[r2SCAN+rVV10] TaO2I (space group #8): heat of formation = -2.33 eV atom⁻¹
[r²SCAN] AgAlGe (space group #46): heat of formation = 0.25 eV atom⁻¹
[r2SCAN+rVV10] RbKGe2Cl6 (space group #11): heat of formation = -1.55 eV atom⁻¹
[r²SCAN] RbGeH3 (space group R3m): heat of formation = -0.16 eV atom⁻¹